{"formula": "Nb8Mo", "sg": "I4/mmm", "xc": "HSE", "computed band gap [eV]": 0.0}
{"formula": "RuPtP", "sg": "F-43m", "case": "biaxial ε∥ = -1%, (110) plane", "xc": "r²SCAN", "volume [Å³ per atom]": 14}
{"formula": "Ta5Pb", "sg": "Cmmm", "xc": "HSE", "remark": "without LO-TO splitting", "highest zone-center phonon [cm⁻¹]": 191}
{"formula": "Cu2MoCl6", "sg": "R-3", "case": "biaxial ε∥ = +1.5%, (0001) plane", "xc": "LDA", "computed band gap [eV]": 0.0}
{"formula": "Ga6Al2Se5S3", "sg": "P3m1", "xc": "PET-MAD-S 1.6+D3(BJ) (machine-learned potential)", "shear modulus (Hill average) [GPa]": 21.06, "Young's modulus (Hill average) [GPa]": 52.91, "elastic constant C11 [GPa]": 108.4, "elastic constant C12 [GPa]": 31.14, "elastic constant C13 [GPa]": 10.56, "elastic constant C33 [GPa]": 43.77}
{"formula": "Fe4Co8Al3Si", "sg": "Pm-3m", "xc": "PET-OMat-S (machine-learned potential)", "formation energy [eV per atom]": -0.4}
{"formula": "Y5Ti3N8", "sg": "R-3m", "xc": "GGA-PBEsol", "bulk modulus [GPa]": 208}
{"formula": "CdFe2O4", "sg": "Imma", "xc": "r²SCAN", "computed band gap [eV]": 0.8, "experiment": "CdFe2O4 (Fd-3m): band gap 2.3 eV (n-type electrode)"}
{"formula": "CsTaH6", "sg": "R-3", "xc": "GGA-PBEsol", "remark": "doubtful", "electron effective mass [electron masses]": 5.96}
{"formula": "LaAu2CdGa2", "sg": "P-3m1", "case": "+1.5% uniaxial strain along [0001]", "xc": "r²SCAN", "lattice constant a [Å]": 4.455, "lattice constant c [Å]": 7.427, "density [g/cm³]": 10.21, "mean distance to the nearest neighbour [Å]": 2.761, "shortest distance from La to its first shell of neighbours [Å]": 3.280, "longest distance from La to its first shell of neighbours [Å]": 3.713}
{"formula": "Mg4CdS4Te", "sg": "I4/m", "xc": "sX-LDA", "computed smallest direct gap [eV]": 1.876}
{"formula": "rhombohedral double perovskite Ba2BiSbO6", "xc": "QSGW", "computed band gap [eV]": 3.8}
{"formula": "COSe", "sg": "R3m", "xc": "HISS", "computed smallest direct gap [eV]": 5.900, "hole mass (harmonic mean over directions) [m_e]": 2.562}
{"formula": "TiSn2Te6", "sg": "R-3", "case": "R3 order with 33% unlike pairs", "xc": "r2SCAN+D3(BJ)", "density [g/cm³]": 6.377, "mean distance to the nearest neighbour [Å]": 2.878, "lattice constant a [Å]": 7.090, "lattice constant c [Å]": 37.71}
{"formula": "Ca4Zn2N2BiSb", "sg": "P4/mmm", "case": "+4.5% shear strain between [001] and [110]", "xc": "HSE", "density of states within about 0.2 eV of the Fermi level [states/eV per atom]": 0.066}
{"formula": "Ti2CuAl2", "sg": "R3m", "case": "+2% [0001] uniaxial strain, lateral dimensions fixed", "xc": "GGA-PBEsol", "density of states within about 0.2 eV of the Fermi level [states/eV per atom]": 0.852, "energy relative to the unstrained cell [meV/atom]": 4.442, "uniaxial stress, positive in tension [GPa]": 4.529}
{"formula": "C4H20Cl6Ir2O6", "sg": "P-1", "case": "-1.5% strain applied along the [100] axis", "xc": "r2SCAN+D3(BJ)", "volume [Å³ per atom]": 11}
{"formula": "scheelite SrWO4", "case": "biaxial ε∥ = -2.4%, (110) plane", "xc": "HSE", "computed smallest direct gap [eV]": 5.986, "energy relative to the unstrained cell [meV/atom]": 8.127, "mean in-plane stress, positive in tension [GPa]": -3.201}
{"formula": "Cs2ScI5", "sg": "P4/mmm", "xc": "r²SCAN", "remark": "doubtful", "hole mass (harmonic mean over directions) [m_e]": 0.922}
{"formula": "VAu3", "sg": "Pm-3m", "case": "in the VPt3 lattice", "xc": "SOGGA", "magnetic moment [μB per atom]": 0.8}
{"formula": "C5FeO5", "sg": "C2/c", "case": "at a pressure of 0.5 GPa", "xc": "mBEEF", "remark": "doubtful", "hole mass (harmonic mean over directions) [m_e]": 6.870}
{"formula": "Cu2GeAs2", "sg": "I-42d", "xc": "PET-OMAD-S (machine-learned potential)", "formation energy [eV per atom]": 0.2}
{"formula": "half-Heusler LuNiSb", "xc": "BLYP", "computed smallest direct gap [eV]": 1.073}
{"formula": "Rb2ZnH4", "sg": "I4/mmm", "xc": "GGA-PBEsol", "density [g/cm³]": 3.650, "mean distance to the nearest neighbour [Å]": 2.117, "lattice constant a [Å]": 3.998, "lattice constant c [Å]": 13.68, "mean distance from the Zn site to its 6 nearest neighbours [Å]": 1.921}
{"formula": "Ti3GaC", "sg": "Pm-3m", "xc": "GGA-PBEsol", "remark": "without LO-TO splitting", "highest zone-center phonon [cm⁻¹]": 722}
{"formula": "Co7SnAl4", "sg": "P-3m1", "xc": "GGA-PBEsol", "density [g/cm³]": 7.380, "mean distance to the nearest neighbour [Å]": 2.453, "lattice constant a [Å]": 4.010, "lattice constant c [Å]": 10.33, "mean distance from the Co site to its first shell of neighbours [Å]": 2.648}
{"formula": "InBNSb", "sg": "P3m1", "xc": "WC", "computed band gap [eV]": 0.0}
{"formula": "TiCo6Pt5", "sg": "Cmmm", "xc": "EAM (force field)", "lowest optical phonon at the zone centre (negative if imaginary) [cm⁻¹]": 76.44}
{"formula": "CoRuP2", "sg": "P2_1/m", "xc": "MACE-MPA-0 (machine-learned potential)", "shear modulus (Hill average) [GPa]": 72.11, "Young's modulus (Hill average) [GPa]": 190.1, "Poisson's ratio (Hill average)": 0.318, "longitudinal speed of sound in a polycrystal [km/s]": 6.098, "transverse speed of sound in a polycrystal [km/s]": 3.148, "elastic Debye temperature [K]": 450.2}
{"formula": "CuCo2IO6", "sg": "R3", "xc": "r²SCAN", "computed band gap [eV]": 0.0}
{"formula": "TiAl5TaMn2", "sg": "Cm", "xc": "GGA-PBEsol", "formation energy [eV per atom]": -0.2}
{"formula": "Pb2SSe", "case": "sheet, -1.6% biaxial strain in its plane", "xc": "r²SCAN", "electron effective mass [electron masses]": 0.15}